r2SCAN+rVV10 predicts that C8H14N4OS (P-1, #2) has an elastic constant C11 of 26.0 GPa, an elastic constant C12 of 10.0 GPa, an elastic constant C13 of 7.6 GPa, an elastic constant C22 of 17.2 GPa, an elastic constant C23 of 6.9 GPa and an elastic constant C33 of 18.5 GPa.

r2SCAN+rVV10 predicts that C24H40N2O4 (P-1, #2) has an elastic constant C24 of 1.1 GPa, an elastic constant C25 of 0.9 GPa, an elastic constant C26 of 2.5 GPa, an elastic constant C34 of 5.8 GPa, an elastic constant C35 of -1.8 GPa and an elastic constant C36 of 2.2 GPa.

r2SCAN predicts that AuPd2V (P4/mmm, #123) has an elastic constant C11 of 265 GPa, an elastic constant C12 of 97.6 GPa, an elastic constant C13 of 133 GPa, an elastic constant C33 of 217 GPa, an elastic constant C44 of 66.5 GPa and an elastic constant C66 of 27.4 GPa.

r2SCAN gives Zn2Rh3Mn (Cmmm, #65) an elastic constant C44 of 116 GPa, an elastic constant C55 of 117 GPa and an elastic constant C66 of 50.2 GPa.

r2SCAN predicts that ZnAuCe (Pnma, #62) has an elastic constant C44 of 35.7 GPa, an elastic constant C55 of 17.6 GPa and an elastic constant C66 of 21.5 GPa.

r2SCAN gives FeCr3As4 (P2/m, #10) an elastic constant C46 of 1.9 GPa.

r2SCAN gives Y3ScAl4 (P4/mmm) an elastic constant C11 of 90.0 GPa, an elastic constant C12 of 59.5 GPa, an elastic constant C13 of 57.2 GPa, an elastic constant C33 of 93.7 GPa, an elastic constant C44 of 74.7 GPa and an elastic constant C66 of 76.4 GPa.

r2SCAN gives Ru5MnV2 (I4/mmm, #139) an elastic constant C11 of 402 GPa, an elastic constant C12 of 108 GPa, an elastic constant C13 of 236 GPa, an elastic constant C33 of 282 GPa, an elastic constant C44 of 149 GPa and an elastic constant C66 of 65.3 GPa.

r2SCAN predicts that bismuth copper oxysulfide (BiCuOS) (C2221, #20) has an elastic constant C44 of 1.6 GPa, an elastic constant C55 of 30.5 GPa and an elastic constant C66 of 4.2 GPa.

r2SCAN+rVV10 gives Ca6TeSe5 (C2/m, #12) an elastic constant C46 of 10.1 GPa.

r2SCAN predicts that Y6NS5 (C2/m, #12) has an elastic constant C46 of 27.8 GPa.

r2SCAN predicts that YPdAl4 (Cmcm) has an elastic constant C11 of 172 GPa, an elastic constant C12 of 51.1 GPa, an elastic constant C13 of 74.8 GPa, an elastic constant C22 of 204 GPa, an elastic constant C23 of 59.9 GPa and an elastic constant C33 of 138 GPa.

r2SCAN+rVV10 gives AuKSe (Cmcm, #63) an elastic constant C44 of 16.5 GPa, an elastic constant C55 of 5.5 GPa and an elastic constant C66 of 3.2 GPa.

r2SCAN+rVV10 gives Ag2TeSeS2 (Cc, #9) an elastic constant C11 of 51.6 GPa, an elastic constant C12 of 30.8 GPa, an elastic constant C13 of 14.8 GPa, an elastic constant C22 of 69.5 GPa, an elastic constant C23 of 22.6 GPa and an elastic constant C33 of 33.1 GPa.

r2SCAN predicts that NbFeRuGa (F-43m) has an elastic constant C11 of 343 GPa, an elastic constant C12 of 132 GPa and an elastic constant C44 of 126 GPa.

r2SCAN predicts that Sn2FeY (P-1, #2) has an elastic constant C11 of 100 GPa, an elastic constant C12 of 34.8 GPa, an elastic constant C13 of 66.8 GPa, an elastic constant C22 of 80.8 GPa, an elastic constant C23 of 54.7 GPa and an elastic constant C33 of 126 GPa.